Calculated properties

1. trigonal SrGaGeH [P3m1, No. 156], +2% isotropic strain within the (10-10) plane: GGA-PBEsol frequency of the lowest Γ-point optical mode (negative values denote imaginary frequencies) 109.1 cm^-1
2. tetragonal gadolinium copper oxide (Gd$_2$CuO$_4$) [I4/mmm, No. 139], uniaxial strain ε = -1.5% along [001]: GGA-PBE (remark: doubtful) N(E) within ~0.2 eV of E$_F$ 0.113 states/eV per atom, near-E$_F$ spin polarization 8.69 %
3. RuCuAl2 [Amm2], -3% biaxial strain in the (001) plane: PET-OMat-S (machine-learned potential) mean atomic volume 13.2 Å3/atom
4. monoclinic ordered WSe$_{0.25}$S$_{1.75}$ [Cm, No. 8]: GFN1-xTB (tight binding) theoretical direct band gap 1.904 eV